Within GFN1-xTB (tight binding), wurtzite carborundum (wurtzite input cell) is found to have a ΔE (vs. R3m phase) of -631.7 meV per atom.